## TiPtSi (space group P63mc)
HSEsol results
volume per atom: 14.9 Å^3/atom

## Al<sub>3</sub>RhTiW (space group Amm2)
r²SCAN results
calculated electronic band gap: 0.00 eV

## SrCaAg2 (space group Fm-3m)
optPBE-vdW results
density of states within about 0.2 eV of the Fermi energy: 0.811 states/eV per atom
mean Fermi velocity ⟨v<sub>F</sub>⟩: 5.571 10⁵ m/s

## BrCl<sub>5</sub>Cs<sub>2</sub>Ge (space group I4mm), under uniaxial strain of +1.6% in the [110] direction, other dimensions fixed
r²SCAN results
elastic strain energy: 0.458 meV/atom
uniaxial stress (tension positive): 0.284 GPa

## As<sub>2</sub>Ga<sub>7</sub>P<sub>2</sub>Sb<sub>3</sub> (space group R3m)
GGA-PBEsol results
Hill shear modulus: 37.94 GPa
Young's modulus (Voigt–Reuss–Hill average): 94.66 GPa
C<sub>11</sub>: 118.1 GPa
C<sub>12</sub>: 36.37 GPa
C<sub>13</sub>: 30.74 GPa
C<sub>33</sub>: 130.7 GPa

## Ag<sub>2</sub>BaSe<sub>2</sub> (space group P-3m1), keeping the SrAg<sub>2</sub>Se<sub>2</sub> lattice
HSE results
calculated electronic band gap: 1.70 eV

## Ag<sub>8</sub>Al (space group I4/mmm), +3% biaxial strain in (110), no Poisson relaxation
HISS results
density of states within about 0.2 eV of the Fermi energy: 0.238 states/eV per atom
elastic strain energy: 17.66 meV/atom
⟨σ<sub>∥</sub>⟩ (tension positive): 4.945 GPa

## BiClTe (space group P6<sub>3</sub>mc)
PET-OMAD-S+D3(BJ) (machine-learned potential) results
Tr(κ<sub>L</sub>)/3 at 300 K: 2.337 W m-1 K-1
lattice thermal conductivity perpendicular to the c axis at 300 K: 2.969 W m-1 K-1
lattice thermal conductivity κ<sub>L</sub> along c at 300 K: 1.073 W m-1 K-1
isotopically pure lattice thermal conductivity κ<sub>pure</sub> at 300 K, averaged over x, y and z: 2.349 W m-1 K-1